r2SCAN meta-GGA predicts that Tl3BS3 (space group P21/m) has a Tl 6s PDOS per atom integrated over occupied states of 1.8, a band center ε_6s − E_VBM of occupied Tl states of -4.43 eV, a Tl 6p PDOS per atom integrated over occupied states of 0.9, a B 2p PDOS per atom integrated over occupied states of 2.3, a S 3p PDOS per atom integrated over occupied states of 4.5 and a band center ε_3p − E_VBM of occupied S states of -2.42 eV.